Computed values

At the PBEsol ΔSCF on r²SCAN+rVV10 geometries level, a surface Hf atom (bonded to 5 O and N, and to Cl of the adsorbate; 1.2 Å below the adsorbate-free surface's top heavy atom) beside intact adsorbed MoO2Cl2 on HfO₂(001) (monoclinic, aminated, 3.8 bridging NH₂ + 3.8 bridging OH per nm²) (surface coverage 0.95 nm⁻²) (remark: its lab check passed, but had no case like this; the surface is metastable, as it has a lower form; its calibration, in a metal, may not carry over; less sure for a transition metal in a compound) shows a Hf 4f7/2 BE (vs. E_vac of the adsorbate-free surface, one-point calibration to experiment) of 20.43 eV.